RPBE predicts that a 2D sheet of W2Se3Te (+0.8% in-plane biaxial strain) has an electron effective mass m* of 0.36 m0.
r²SCAN predicts that TiZrPb2O6 (space group #87) (remark: doubtful) has an electron effective mass m* of 0.85 m0.
GGA-PBE predicts that monoclinic HfO2 has an electron effective mass m* of 1.44 m0.
DFT-LDA predicts that InKP2S7 (space group #5) (under biaxial strain of -1.5% in the (001) plane) has an electron effective mass m* of 1.16 m0.